DFT results

r²SCAN on r²SCAN+rVV10 geometries predicts that a C atom (in C9H16HfN2; bonded to H, 2 C and Hf; one of 5 alike) of the adsorbed product of the step O-Hf(C5H5)(NMe2)2* + H → O-Hf(C5H5)(NMe2)(NMeCH2)* + H2 (earlier: HfCp(NMe2)3 binds at O-H and loses NMe2 as HNMe2) on OH-terminated α-cristobalite SiO2(101) bearing 4.9 single Si–OH groups per square nanometer (coverage 0.61 × 10¹⁴ cm⁻²) (remark: the product may have lower forms) has a Bader charge of C (ground state) of -0.19 e, a Bader charge of C (with the core hole, counting its charge) of -1.29 e, an adsorbate's gain of Bader electrons with the core hole (which overstates the charge transfer) of 0.09 and a range of the initial-state C 1s shifts over the like atoms (highest less lowest) of 0.07 eV.